compound  symmetry  method  shear modulus μ [GPa]  Young's modulus E [GPa]  ν  density [g/cm^3]  bulk modulus of elasticity [GPa]  universal anisotropy index (5G_V/G_R + K_V/K_R − 6)
intermetallic La₂Zn₃Ga₄Al  P4̄m2, tetragonal  r2SCAN  46.0  116  0.26  6.59  79.6  0.42
intermetallic BaMgZnGa₂  I4̄m2, tetragonal  r2SCAN  33.4  80.8  0.21  5.14  46.6  0.20